crystal  space group  system  theory  result
CsKZnH₄  Cmcm, no. 63  -  hybrid DFT (HSE06)  theoretical E_gap 4.5 eV
NaAg₅F₈  C2, no. 5  -  r2SCAN shifted to the HSE06 gap  n(589 nm) at 3° from c 3.07; RI at 589 nm (almost normal to the bc plane) 0.88; index of refraction for b-polarized light (589 nm) 2.78
Y₃MgRu₂  P4/mmm, no. 123  -  DFT (r2SCAN)  Y 4d PDOS per atom integrated over occupied states 2.1; occupied Y 4d band centre relative to EF -1.78 eV; Ru 4d PDOS per atom integrated over occupied states 7.5; occupied Ru 4d band centre relative to EF -1.67 eV
Ba₂Si₃  Cmcm, no. 63  -  DFT (r2SCAN)  intraband plasma frequency 3.05 eV; rms band velocity at the Fermi level 4.96 ×10⁵ m/s; figure of merit ρ0λ 27.7 ×10⁻¹⁶ Ω m²; lowest plasma frequency ωp 1.21 eV; largest principal value of ωp 4.63 eV; figure of merit ρλ along the optimal transport axis 12.6 ×10⁻¹⁶ Ω m²
MoRhP  P-62m, no. 189  -  DFT (r2SCAN)  intraband plasma frequency 2.09 eV; rms band velocity at the Fermi level 2.48 ×10⁵ m/s; figure of merit ρ0λ 28.7 ×10⁻¹⁶ Ω m²; lowest plasma frequency ωp 1.98 eV; largest principal value of ωp 2.29 eV; figure of merit ρλ along the optimal transport axis 22.5 ×10⁻¹⁶ Ω m²
MnCrGeF6  Cc  -  r2SCAN+U  Mn 3d PDOS per atom integrated over occupied states 5.1; Mn 3d-band center vs. VBM (occupied states) -2.96 eV; Cr 3d PDOS per atom integrated over occupied states 4.3; Cr 3d-band center vs. VBM (occupied states) -0.99 eV; Ge 4s PDOS per atom integrated over occupied states 1.7; Ge 4s-band center vs. VBM (occupied states) -5.09 eV
Sc₁₂Co₆Cu  Im-3, no. 204  -  DFT (r2SCAN)  mean Bader charge on cobalt atoms -1.87 e; mean Bader charge on copper atoms -2.23 e
Ca₄YTe₅  I4/mmm, no. 139  -  r2SCAN+rVV10  C_abs/V of a small sphere in water (400–700 nm) 1.6 μm²/μm³; C_abs/V of a small sphere in water (700–1350 nm) 7.6 μm²/μm³
Sr₂Mg₃F₁₀  C2/m, no. 12  -  DFT (r2SCAN)  distance to the convex hull 38 meV atom⁻¹; energy of cohesion 5.13 eV atom⁻¹; density ρ 3.99 g/cm³
Ru₅Pt  Amm2, no. 38  99Ru Mössbauer resonance  DFT (r2SCAN)  mean isomer shift δ with respect to metallic ruthenium -0.04 mm/s
ZnCrAsO₆  P4₂nm, no. 102  -  r2SCAN+U  Zn 3d PDOS per atom integrated over occupied states 9.9; Zn 3d-band center vs. VBM (occupied states) -4.65 eV; Cr 3d PDOS per atom integrated over occupied states 3.9; Cr 3d-band center vs. VBM (occupied states) -3.86 eV; As 4s PDOS per atom integrated over occupied states 0.6; As 4s-band center vs. VBM (occupied states) -10.23 eV
MgRh₂Sb  P4/mmm, no. 123  -  DFT (r2SCAN)  PDOS(EF) of rhodium 4d orbitals per eV per atom of Rh 0.34; PDOS(EF) of antimony 5s orbitals per eV per atom of Sb 0.069; PDOS(EF) of antimony 5p orbitals per eV per atom of Sb 0.24
CaZr2S4  Cmcm  -  DFT (r2SCAN)  imaginary part of the interband dielectric function at 3 eV 3.4; imaginary part of the interband dielectric function at 5 eV 7.4
Ni₂TiGa  P6₃/mmc, no. 194  -  DFT (r2SCAN)  Bader volume averaged over Ni sites 14.1 Å3; Bader volume averaged over Ti sites 10.0 Å3; Bader volume averaged over Ga sites 13.8 Å3
HfVB4  Immm  -  DFT (r2SCAN)  PDOS(EF) of hafnium 5d orbitals per eV per atom of Hf 0.23; PDOS(EF) of vanadium 3d orbitals per eV per atom of V 1.06; PDOS(EF) of boron 2p orbitals per eV per atom of B 0.065
Hf₅Fe₄Pt  P4/mmm, no. 123  -  DFT (r2SCAN)  minimum hafnium–iron bond distance d_min 2.69 Å; minimum hafnium–platinum bond distance d_min 2.84 Å